First-principles data

At the DD-RSH-CAM level, a fluorine interstitial in A-lanthana (remark: the guest may have taken a host atom's site) shows a closest fluorine–oxygen distance, charge state +3 of 2.48 Å, a closest fluorine–oxygen distance, charge state +2 of 2.47 Å and a closest fluorine–lanthanum distance, charge state +1 of 2.45 Å.